Compound & Symmetry & System & Method & Calculated E_g (direct) [eV] \\
\hline
Ba6SnO8 & #225 & -1.5% biaxial strain parallel to (001) & SCAN0 & 3.641 \\